DFT results

Calculations on interstitial Cu in CuNbO3 (space group C2/m) with r²SCAN with HSE06 band edges (remark: further charges may be stable) yield an unpaired-electron count n_unp at a net charge of +1 of 0.00 and an unpaired-electron count n_unp at a net charge of 0 of 1.

Calculations on a vacancy on the H sublattice in C14H10N6S4Zn (space group P2_12_12) (Wyckoff 4c, x = 0.22, y = 0.22, z = 0.93) with r²SCAN+rVV10 with HSE06 band edges yield an unpaired-electron count n_unp at a net charge of +1 of 0.00, an unpaired-electron count n_unp at a net charge of 0 of 1 and an unpaired-electron count n_unp at a net charge of -1 of 0.00.

With r²SCAN with HSE06 band edges, we obtain for a N-on-O substitution in holmium aluminum borate (space group R32) (crystallographic site 9e, x/a = 0.59, y/b = 0, z/c = 0.5) (remark: further charges may be stable) an unpaired-electron count n_unp at a net charge of 0 of 1 and an unpaired-electron count n_unp at a net charge of -1 of 0.00.

Calculations on an O-on-I substitution in Re6Se7I4 (space group R3c) (site at 0 0 0.14, multiplicity 6, Wyckoff letter a) with r²SCAN+rVV10 with HSE06 band edges yield an unpaired-electron count n_unp at a net charge of 0 of 1 and an unpaired-electron count n_unp at a net charge of -1 of 0.00.

With r²SCAN+rVV10 with HSE06 band edges, we obtain for a Cl-on-S substitution in strontium trisulfide (space group Aea2) (8b (0.14, 0.17, 0.64)) (remark: further charges may be stable) an unpaired-electron count n_unp at a net charge of 0 of 1 and an unpaired-electron count n_unp at a net charge of -1 of 0.00.

Calculations on Ge on the Pd site in PdGeSeS2 (space group C2/m) with r²SCAN+rVV10 with HSE06 band edges (remark: further charges may be stable) yield an unpaired-electron count n_unp at a net charge of +1 of 1 and an unpaired-electron count n_unp at a net charge of 0 of 0.00.

With r²SCAN with HSE06 band edges, we obtain for a vacancy on the O sublattice in vanadium pentoxide (space group Cc) (site at 0.52 0.16 0.02, multiplicity 4, Wyckoff letter a) (remark: further charges may be stable) an unpaired-electron count n_unp at a net charge of +2 of 0.00 and an unpaired-electron count n_unp at a net charge of +1 of 1.

Calculations on a Cl-on-O substitution in C15H15NO8 (space group P-1) (Wyckoff position 2i (0.24, 0.18, 0.46)) with r²SCAN+rVV10 with HSE06 band edges yield an unpaired-electron count n_unp at a net charge of +1 of 0.00, an unpaired-electron count n_unp at a net charge of 0 of 1 and an unpaired-electron count n_unp at a net charge of -1 of 0.00.

With r²SCAN with HSE06 band edges, we obtain for an Y-on-Ca substitution in Ca2Pt3O8 (space group R-3m) (remark: further charges may be stable) an unpaired-electron count n_unp at a net charge of +1 of 0.00 and an unpaired-electron count n_unp at a net charge of 0 of 1.

Calculations on interstitial H in CsNO2 (space group P3121) with r²SCAN with HSE06 band edges yield an unpaired-electron count n_unp at a net charge of +1 of 0.00, an unpaired-electron count n_unp at a net charge of 0 of 1 and an unpaired-electron count n_unp at a net charge of -1 of 0.00.

Calculations on a Cl-on-O substitution in LaV3O9 (space group P2_1/m) (crystallographic site 2e, x/a = 0.07, y/b = 0.25, z/c = 0.35) with r²SCAN with HSE06 band edges (remark: further charges may be stable) yield an unpaired-electron count n_unp at a net charge of +1 of 0.00 and an unpaired-electron count n_unp at a net charge of 0 of 1.

Calculations on a vacancy on the Zn sublattice in ordered ZnSe0.75S0.25 (space group P-43m) with r²SCAN with HSE06 band edges (remark: further charges may be stable) yield an unpaired-electron count n_unp at a net charge of -1 of 1 and an unpaired-electron count n_unp at a net charge of -2 of 0.00.